First-principles data

Compound; System; Theory; Remark; Log10 of the reaction probability per collision from the gas (300 °C, if the layer doesn't block it)
HCOOH* → HCOO* + H* on Ru(0001) with 1.3 2,4-dimethylpentadienyl ligands per nm² preadsorbed; 1.59 nm² cell, dmpd: 2,4-dimethylpentadienyl; harmonic transition-state theory on r2SCAN+rVV10//rev-vdW-DF2; "the same calculation in rev-vdW-DF2 missed its lab check on clean surfaces' barriers; any barrier to entering the layer is left out"; 0.0
reaction Mo(CH2CHCH2)Cp(CO)2* → MoCp(CO)2* + CH2CHCH2* on Mo(110) precovered with 4.6 O per nm²; 1.75 nm² surface supercell; harmonic transition-state theory on r2SCAN+rVV10//rev-vdW-DF2; "the same calculation in rev-vdW-DF2 missed its lab check on clean surfaces' barriers; any barrier to entering the layer is left out; may be too fast, as any rise to the separated fragments isn't counted"; 0.0